Calculated properties

When solid La(C5HMe4)3 (C5HMe4 has SMILES Cc1c(C)c(C)[cH-]c1C) (molecular solid, space group: R-3, formula units per primitive cell: 2, packing: hypothetical, from the Ce analog) is calculated with rev-vdW-DF2, the ⟨La–C⟩ is 2.844 Å, the nearest C–H distance between neighboring molecules is 2.66 Å, the shortest intermolecular hydrogen–hydrogen contact distance is 2.27 Å and the shortest intermolecular carbon–carbon contact distance is 3.58 Å.